{"compound": "Cs2PoO3", "space_group": "P321, no. 150", "method": "r2SCAN", "volume [Å³/atom]": 27.0}